DFT results

NiMo2 in P-3m1 | DFT-PBEsol (remark: doubtful: the cell is unstable against strain in DFT) | elastic stiffness constant C11 253.3 GPa | elastic stiffness constant C12 377.5 GPa | elastic stiffness constant C13 137.6 GPa | elastic stiffness constant C33 434.0 GPa | elastic stiffness constant C44 -40.13 GPa
copper gallium oxide in I4mm, at a pressure of 8 GPa | rVV10+SOC | calculated Eg 0.00 eV; vs lab value: CuGaO2 (phase not stated) at ambient pressure: optical gap 3.6 eV (direct absorption edge, at F and L points)
IGZO in R3m, under uniaxial strain of -1.5% in the [0001] direction | DFT-r2SCAN | E_strain 1.573 meV atom⁻¹ | σ_uniaxial (tensile > 0) -2.845 GPa
Zr4LiAlC2 in P-6m2 | PET-OMat-S (machine-learned potential) | B0 66 GPa